Computed values

BrHK₂O in P2₁/m, mobile holes (h⁺); HSE06 + SOC; S at carrier concentration 1e+18 cm⁻³ and T = 600 K 766 μV K⁻¹; S at carrier concentration 1e+19 cm⁻³ and T = 600 K 567 μV K⁻¹; S at carrier concentration 1e+20 cm⁻³ and T = 600 K 370 μV K⁻¹; S at carrier concentration 1e+21 cm⁻³ and T = 600 K 185 μV K⁻¹
Bi4In2S9 in P-3c1, holes; r²SCAN + SOC (remark: The undoped crystal's own electrons and holes change the coefficient by 10 μV/K or more up to 10¹⁸ per cm³ at 600 K and up to 10¹⁹ at 900 K, and the second set's often at heavier doping and lower temperature too. Those values hang on the gap, and on giving electrons and holes the same relaxation time. r2SCAN usually makes a gap too narrow. HSE06 gives these bands a gap of 0.86 eV); S at carrier concentration 1e+18 cm⁻³ and T = 300 K 447 μV K⁻¹; S at carrier concentration 1e+19 cm⁻³ and T = 300 K 255 μV K⁻¹; S at carrier concentration 1e+20 cm⁻³ and T = 300 K 100 μV K⁻¹; S at carrier concentration 1e+21 cm⁻³ and T = 300 K 20 μV K⁻¹
F₄OW in I4; r²SCAN and r²SCAN+rVV10; static ε_r 5
BiMg₂O₆P in Cmcm, mobile holes (h⁺); r²SCAN + SOC; S at carrier concentration 1e+18 cm⁻³ and T = 300 K 733 μV K⁻¹; S at carrier concentration 1e+19 cm⁻³ and T = 300 K 535 μV K⁻¹; S at carrier concentration 1e+20 cm⁻³ and T = 300 K 338 μV K⁻¹; S at carrier concentration 1e+21 cm⁻³ and T = 300 K 153 μV K⁻¹